| Formula | Space group | Method | Remark | Bulk modulus K [GPa] |
|---|---|---|---|---|
| SnSi2Ge2O9 | C2 | DFT (PBEsol) | - | 107 |
| ordered Sr0.5Ca0.5Mg2SiSn | No. 38 | PET-MAD-S 1.6 (machine-learned potential) | - | 47 |
| RuCu3Al2 | No. 65 | DFT (PBEsol) | - | 163 |
| SiC3 | P31m | DFT (PBEsol) | - | 294 |
| Na2CaGeCl6 | No. 146 | PET-OMAD-S (machine-learned potential) | - | 28 |
| MgB | No. 166 | DFT (r2SCAN) | - | 96 |
| ZnAl2HfO6 | No. 146 | DFT (PBEsol) | - | 193 |
| ZrPtPd2 | Cmcm | DFT (PBEsol) | - | 212 |
| Y3InO | No. 221 | PET-OMAD-S (machine-learned potential) | - | 84 |
| ordered Hg0.5Zn0.5SnSb2 | No. 82 | GAM | - | 31 |
| SrHfNiAs2 | No. 119 | PET-OMat-S (machine-learned potential) | - | 65 |
| MnFeB2 | No. 38 | MACE-MPA-0 (machine-learned potential) | - | 210 |
| CaMg2Pt2 | No. 139 | MACE-MPA-0 (machine-learned potential) | - | 75 |
| WReS3Te | No. 156 | HSE06+D3(BJ) | - | 78 |
| Ni5As | No. 65 | DFT (PBEsol) | - | 218 |
| Sr3CdC4N8 | R-3m | DFT (PBEsol) | - | 68 |
| ordered Cs0.5Rb0.5CdP | No. 99 | DFT (PBEsol) | - | 24 |
| In3PAs2 | I4/mmm | MACE-MPA-0 (machine-learned potential) | - | 68 |
| Ag2PtF6 | No. 148 | PET-MAD-S 1.6 (machine-learned potential) | - | 30 |
| PtPdAgGa | No. 99 | PET-OMat-S (machine-learned potential) | - | 139 |
| SrPdZn2In | Imm2 | DFT (PBEsol) | - | 62 |
| SnPtS3Se | No. 8 | HSE06+D3(BJ) | - | 48 |
| BaSe2S | Cc | PET-MAD-S 1.6+D3(BJ) (machine-learned potential) | doubtful: it relaxed to a cell whose proportions differ from the given one's by over 8% | 22 |
| AgCd2InS4 | No. 121 | PBE0 | - | 58 |